Simulation summary

DFT (PBEsol) run on Y3PtIn5 in P-62m finished: N(E) within ~0.2 eV of EF = 0.295 states/eV per atom, G_VRH = 49.95 GPa, Young's modulus (Voigt–Reuss–Hill average) = 124.3 GPa, elastic constant C11 = 138.1 GPa, elastic constant C12 = 49.61 GPa, elastic constant C13 = 56.47 GPa
r2SCAN+SOC run on IrRhZnSn in F4̄3m, cubic, (110) slab, 11.0-Å-thick slab finished: calculated VBM–CBM gap = 0.00 eV
mBEEF run on Al₃PAs₂ in I4̄m2, tetragonal, neutral interstitial hydrogen, 30-atom host supercell finished: M_tot per cell = 1.001 Bohr magnetons, maximum spin magnetic moment on a single atom = 0.110 Bohr magnetons, median of the energy distribution of optical transitions = 4.957 eV
HSE06 hybrid DFT run on SrCa₅O₆ in C2/m, monoclinic, (010) slab, 10.3-Å-thick slab finished: valence band maximum below the vacuum level = 4.50 eV
DFT-LDA run on TiGaAl in I41/amd, neutral Ti-on-Al antisite, 24-atom cell, from the pure elements (remark: doubtful: it includes the strain energy of another functional's geometry) finished: formation enthalpy = 0.64 eV
r2SCAN meta-GGA run on Cu₃Au₃Ag₂In₆Sn₂ in Fmm2, orthorhombic finished: mean atomic volume = 20.0 Å3/atom
rev-vdW-DF2 run on BaPdP in I4₁md, tetragonal, (100) slab, 8.7-Å-thick slab finished: N(E) within ~0.2 eV of EF = 0.714 states/eV per atom
r2SCAN meta-GGA run on InGa₃P₂As₂ in Pmm2, orthorhombic, neutral missing arsenic atom (next to 4 Ga), 32-atom host supercell finished: average nearest-neighbor outward relaxation at the defect site = -0.186 Å, displacement d_max of the most displaced host atom = 0.500 Å
r2SCAN+D3(BJ) run on Ti₂Pd₅ in P1̄, triclinic finished: N(E) within ~0.4 eV of EF = 0.669 states/eV per atom
r2SCAN meta-GGA run on Zn3CdSi4As8 in C2 finished: conduction-band effective mass = 0.15 mₑ
r2SCAN meta-GGA run on Fr₂AgF₆ in Fm3̄m, cubic, neutral interstitial copper, 36-atom host supercell finished: DOS spin polarization near EF = 96.69 %
DFT (PBEsol) run on FeNiB in Ima2 finished: average distance between Ni and its 15 nearest neighbours = 2.461 Å
HSE06 hybrid DFT run on SrMgAgSn₂ in I4̄m2, tetragonal finished: calculated VBM–CBM gap = 0.00 eV
r2SCAN meta-GGA run on Zr₂Se in P6₃/mmc, hexagonal finished: N(E) within ~0.4 eV of EF = 0.563 states/eV per atom
DFT (PBEsol) run on Nb2CSi in P63/mmc finished: mean atomic volume = 13.6 Å3/atom
PBE0 run on YHBr2 in R3m, neutral H vacancy, 28-atom cell finished: calculated largest gap near EF = 2.605 eV, calculated energy separation between the highest filled and lowest empty states = 2.153 eV, M_tot per cell = 1 Bohr magnetons, maximum spin magnetic moment on a single atom = 0.174 Bohr magnetons
HSE06 hybrid DFT run on Ca₄La in R3̄m, rhombohedral, (112̄0) slab, 7.6-Å-thick slab finished: calculated VBM–CBM gap = 0.00 eV
PET-OMat-S (machine-learned potential) run on Ca₃N₂ in R3̄c, rhombohedral, calcium-site bismuth, 1/18 substitution finished: ΔE_sub = 2.42 eV
HSE06 hybrid DFT run on Ta₉VGe₆ in Amm2, orthorhombic finished: N(E) within ~0.4 eV of EF = 0.390 states/eV per atom
DFT-LDA run on In₆Al₂N₅P₃ in Cm, monoclinic, neutral missing indium atom (site 6 of 6), pure-element reservoirs, 32-atom supercell (remark: doubtful: it includes the strain energy of another functional's geometry) finished: formation enthalpy = 5.55 eV
r2SCAN+rVV10 run on V₂Co₂Au in P4/mbm, tetragonal, neutral cobalt-on-gold antisite, pure-element reservoirs, 30-atom supercell (remark: doubtful: it includes the strain energy of another functional's geometry) finished: formation enthalpy = 0.14 eV
DFT (PBEsol) run on α-YSF, (100) slab, 20.5-Å-thick slab finished: electron affinity χ = 4.18 eV
DFT (PBEsol) run on Zr₆IrSn₂ in P6̄2m, hexagonal, tin-site indium, 1/6 substitution finished: ΔE_sub = 0.85 eV
DFT (PBEsol) run on HfSnGe₂O₈ in Cmmm, orthorhombic finished: conduction-band effective mass = 0.28 mₑ
r2SCAN meta-GGA run on In₅Ga₃Te₈ in I4/mmm, tetragonal, neutral interstitial hydrogen, pure-element reservoirs, 32-atom supercell finished: formation enthalpy = 0.35 eV
r2SCAN meta-GGA run on KCuFCl2 in I4/mcm, (100) surface, 10.5 Å film finished: surface energy = 0.26 J/m2
r2SCAN+SOC run on RuIr₄ in I4/m, tetragonal, (110) slab, 17.1-Å-thick slab finished: calculated VBM–CBM gap = 0.00 eV
DFT (PBEsol) run on RuP₃ in P1̄, triclinic, (001) slab, 10.9-Å-thick slab finished: E_vac − EF = 5.13 eV
DFT (PBEsol) run on SrCaMg₄O₆ in C2/m, monoclinic finished: calculated VBM–CBM gap = 3.29 eV
r2SCAN+SOC run on CaPdIn₂ in Cmcm, orthorhombic, (001) slab, 3.9-Å-thick slab finished: E_vac − EF = 3.69 eV
HSE06 hybrid DFT run on MnNi₆Sb in P6̄m2, hexagonal, nickel-site palladium (site 2 of 2), 1/18 substitution (remark: not the ground state; doubtful: it includes the strain energy of another functional's geometry) finished: ΔE_sub = -0.40 eV
MACE-MPA-0 (machine-learned potential) run on IrCuO₄ in I4₁md, tetragonal, neutral missing oxygen atom (next to 1 Cu and 2 Ir), pure-element reservoirs, 24-atom supercell finished: formation enthalpy = 2.38 eV